DFT results

| Formula | Case | Theory | Remark | Eb vs. free N atom (EF = EV of Si, positive if bound) [eV] | Energy required to remove N as a free atom with EF at the center of the Si bandgap [eV] | Binding energy referenced to a single N atom in vacuum (n-type limit with EF at the Si CBM, positive for exothermic binding) [eV] |
|---|---|---|---|---|---|---|
| an O vacancy with added N near the interface of Al2O3 on Si(001) | 0.2 Å into the amorphous Al2O3 from interface 1, the upper (001) face of Si against Al2O3 | r²SCAN | one site in one model; not checked against measurements | 6.17 | 6.55 | 6.93 |